Calculated properties

SCAN+rVV10 run on Ba2TlVO6 (Fm-3m) (remark: doubtful) finished: hole mass (harmonic mean over directions) = 0.772 m_e
r²SCAN+D3(BJ) run on KAcSeTe (R3m) finished: hole mass (harmonic mean over directions) = 0.622 m_e
HSE06 run on BaSrAsI (R3m), +0.8% equibiaxial strain in (11-20) finished: lattice constant a = 4.748 Å, lattice constant c = 24.52 Å, density = 4.469 g/cm³, mean distance to the nearest neighbour = 3.269 Å, shortest distance from I to its first shell of neighbours = 3.596 Å, longest distance from I to its first shell of neighbours = 3.762 Å
PBEsol run on Ag2ScAlO4 (P-3m1), 1 + 1 superlattice finished: bulk modulus = 149 GPa